ThPd4Al8 [I4/mmm] by DFT-LDA → electronic density of states near the Fermi level (within about 0.4 eV) 0.347 states/eV per atom